DFT results

transition-state theory on optB88-vdW//r²SCAN+rVV10 predicts that tetrakis(dimethylamido)hafnium adsorbed on a full inhibitor layer of diethyl sulfide (bound by Et2S → C2H5S* + C2H5*; 2.5 per nm²), less one molecule per cell, on bare Ru(0001) surface (1.57 nm² cell, gas at 10 Pa) (remark: not checked against measurements; with estimated vibrations) has a log10 of the equilibrium fractional coverage by the intact molecule at 250 °C, ignoring reactions of -3.0.